[r²SCAN molecular dynamics] fluorinated monoclinic HfO2(-111), with 18.3 F per nm², one impact of a neutral 25 eV Ar atom, incident along the normal, aimed at a point 0.1 Å from the middle of the widest gap between the top atoms, on a line that passes 1.73 Å from F 1.0 Å above the top and 1.85 Å from F 0.3 Å above the top, slab at 0 K, depths below the host's highest atom, negative above it (remark: one trajectory, not a mean): kinetic energy of the impinging particle at a simulation time of 39 fs = 8.95 eV, kinetic energy of the impinging particle at a simulation time of 48.8 fs = 8.39 eV, kinetic energy of the impinging particle at a simulation time of 59.2 fs = 8.23 eV, kinetic energy of the impinging particle at a simulation time of 69.4 fs = 8.30 eV, kinetic energy of the impinging particle at a simulation time of 79.7 fs = 8.27 eV, kinetic energy of the impinging particle at a simulation time of 90 fs = 8.25 eV
[r²SCAN with a full core hole] a-InGaZnO (In:Ga:Zn = 2:1:2), O atom (neighbours Ga at 1.85 Å (which has 4 O), Ga at 1.87 Å (4 O), Zn at 2.09 Å (3 O); 3.16 Å from the defect) at an O vacancy (charge 0; the missing O was bonded to 1 In, 1 Ga and 2 Zn; nearest metals Zn at 1.6 Å, Ga at 1.8 Å, Zn at 1.8 Å, In at 2.9 Å and Zn at 3.4 Å), 1 eV broadening, energies calibrated against the measured ZnO peak (remark: not checked against measurements; a learned potential made the glass): X-ray absorption cross-section σ at O K-edge peak 1 of 4 = 0.97 Mb, X-ray absorption cross-section σ at the 2nd of 4 O K-edge peaks = 1.08 Mb, σ_peak (O K-edge XAS, peak 3 of 4) = 0.97 Mb, photoabsorption cross-section σ at O K-edge peak 4 of 4 = 0.40 Mb
[ωB97M-V//ωB97X-D3(BJ)] gaseous WClBr, name: bromochlorotungsten (remark: not checked against measurements; a ground state's spin is unsure): VIE = 8.23 eV, AIE = 7.99 eV, EA_v = 1.93 eV
[ωB97M-V/SMD//B3LYP-D4] the aqueous oxidation of the In-P bond of InCl2(H2O)-PH2 (a cluster model of InP) by H2O2, 3 further explicit waters, etchant at 1 mol/L, multistep oxidation (remark: this method missed its lab check; probably too high, as this functional overestimates saddles with a long O-O bond; the metal has fewer neighbors than in many solids, so may react far more easily than its film; the metal may hold too few waters; ωB97M-V's barriers on metals are below measured ones): ΔG‡ at 25 °C (maximum rise in G from the reactants or any prior minimum) = 110.9 kJ mol⁻¹, log10 of the Eyring rate constant per bond (s⁻¹) at 25 °C and 1 M etchant = -6.6
[rev-vdW-DF2] Mo(CO)2 adsorbed on Mo(110) precovered with 8.9 CO per nm², 1.12 nm² cell (remark: an adsorbed state may be short-lived): shortest molybdenum-molybdenum bond from adsorbate to surface = 2.53 Å, nearest-neighbour C_ads–Mo_surf distance = 2.09 Å, nearest-neighbour O_ads–Mo_surf distance = 2.15 Å, max. Mo-C bond length (adsorbate) = 2.45 Å, max. C-O bond length (adsorbate) = 1.28 Å, Mo–O bond distance in the adsorbate = 2.09 Å
[r²SCAN+rVV10] TiN(111) surface with a full O monolayer at bulk-continuation N sites, one in three O present as O-H, tetrakis(dimethylamido)zirconium adsorbed, surface cell area 0.93 nm² (remark: a lower, reacted state exists): change in the cell's dipole moment on adsorption (positive if its positive end points outward) = -0.08 e Å, ΔΦ_ads = 0.14 eV, adsorption-energy ZPE correction = 0.02 eV, ΔS_ads^harm at 250 °C, 1 bar = -200 J/(mol K)
[r²SCAN ΔSCF on r²SCAN+rVV10 geometries] Ir(111)-(2×2)-O (θ = 1/4, fcc sites), N atom (in C10H28N5Ta; bonded to 2 C and Ta; N-C 1.45 to 1.46 Å, N-Ta 2.01 Å; one of 3 alike) of reacted Ta(NMe2)5 (split into C10H28N5Ta (on Ir and O) and 2 × H (on Ir)), adsorbate coverage of 0.98 per nm² (remark: not checked against measurements; other products may be lower): N 1s binding energy shift relative to the average over inequivalent N atoms bonded to 2 C and Ta in gas-phase Ta(NMe2)5, with the work function of the adsorbate-free surface added = 0.61 eV, initial-state part of the N 1s shift (relative to N bonded to 2 C and Ta in gaseous Ta(NMe2)5, the mean over its unlike such atoms, after adding the adsorbate-free surface's work function) = 2.11 eV, final-state (screening) part of the N 1s shift (relative to N bonded to 2 C and Ta in gaseous Ta(NMe2)5, the mean over its unlike such atoms, after adding the adsorbate-free surface's work function) = -1.50 eV
[HSE06//r²SCAN+rVV10] AlN(10-10), with one NH2 on each top Al and one H on each top N, after adsorbing 6.5 HCl per nm², reaction HCl(g) → HCl(surface, split or whole), 0.93 nm² supercell (remark: not checked against measurements): cumulative average reaction energy up to this coverage, starting from zero = -1.24 eV, coverage-averaged reaction energy, 4.3 nm⁻² → this coverage = -1.21 eV
[binary-encounter-Bethe (BEB) theory on Hartree-Fock orbitals with an ωB97M-V threshold] gaseous InMe2(SiMe3), name: dimethyl(trimethylsilyl)indium (remark: not checked against measurements): 70 eV total electron ionisation (EI) cross-section = 22.5 Å², 100 eV total electron ionisation (EI) cross-section = 21.7 Å², 200 eV total electron ionisation (EI) cross-section = 17.0 Å², 500 eV total electron ionisation (EI) cross-section = 9.99 Å², 1000 eV total electron ionisation (EI) cross-section = 6.07 Å²
[r2SCAN meta-GGA] Pbcn-phase HfO2 supercell with 3.12 Y and 3.12 Gd substituents per 100 cation sites and 1.56 charge-compensating vacancies per 100 O sites, fully relaxed Hf30YGdO63 supercell, one special quasi-random structure (remark: not checked against measurements): shortest axis of the pseudocubic unit cell = 4.947 Å, pseudocubic lattice parameter b_pc, with a_pc ≤ b_pc ≤ c_pc = 5.232 Å, longest pseudocubic axis = 5.710 Å
[r²SCAN+rVV10] Pca2₁ Hf0.5Zr0.5O2 with La on 12.5% and W on 6.25% of the cation sites, 0 GPa, Hf13Zr13La4W2O64 quasirandom supercell, single configuration, single domain, 1-axis on the long axis, 3-axis on the polarization vector as defined from cubic fluorite (remark: not checked against measurements): 33 component of the piezoelectric stress tensor e = -1.96 C m⁻², 31 component of the piezoelectric stress tensor e = -2.16 C m⁻², 32 component of the piezoelectric stress tensor e = -1.27 C m⁻², 15 component of the piezoelectric stress tensor e = -0.24 C m⁻², 24 component of the piezoelectric stress tensor e = 0.58 C m⁻²
[LAK on r²SCAN geometries] a-InGaZnO (In:Ga:Zn = 5:1:3), O atom (bonded to 1 In, 1 Ga and 2 Zn; 3.09 Å from the defect) at an O vacancy (charge +2; the missing O was bonded to 2 In and 2 Zn; nearest metals In at 2.4 Å, Zn at 2.5 Å, Zn at 2.5 Å, In at 2.7 Å and Zn at 3.0 Å) (remark: such values missed their lab check; a learned potential made the glass): oxygen-17 quadrupolar coupling C_Q = 2.48 MHz
[ωB97M-V//ωB97X-D3(BJ)] gas-phase dissociation SiHMe2Cl⁻ → SiHMe2 + Cl⁻ (remark: not checked against measurements; the ion is at best metastable): E_diss at 0 K = 0.66 eV
[scalar-relativistic CCSD(T)] two-atom system of uncharged B and Re in free space, most stable electronic state found, E = 0 for the dissociated atoms (remark: not checked against measurements): interaction energy at a separation of 0.2 Å = 5995.7 eV, interaction energy at a separation of 0.25 Å = 3651.1 eV, interaction energy at a separation of 0.3 Å = 2385.3 eV, interaction energy at a separation of 0.35 Å = 1618.6 eV, interaction energy at a separation of 0.4 Å = 1125.0 eV, interaction energy at a separation of 0.45 Å = 800.6 eV
[binary-encounter-Bethe (BEB) theory on Hartree-Fock orbitals with an ωB97M-V threshold] gaseous MgCl(NH2), name: amidochloromagnesium (remark: not checked against measurements): maximum total EI cross section = 8.63 Å², peak position of the electron-impact ionization cross section = 66 eV
[CCSD(T)//ωB97X-D3(BJ)] gas-phase negative ion formation via e⁻ + WOS → WO + S⁻ (remark: not checked against measurements; some of this molecule's thresholds have a large triples correction; a ground state's spin is unsure): thermochemical threshold at 0 K = 2.67 eV